Calculated properties

Compound & Case & Method & Remark & Adsorbate charge state from Bader charge analysis (net charge, electron gain negative) [e] & Vacuum-level change caused by the adsorbate [eV] & Absolute Hirshfeld spin moment of the adsorbate [μ_B] \\
\hline
atomic H adsorbed on bare Si0.5Ge0.5(100), with buckled dimers (p(2×2)) & coverage 0.82 per nm² & r2SCAN+rVV10 & one random arrangement of the alloy & -0.67 & -0.03 & 0.00 \\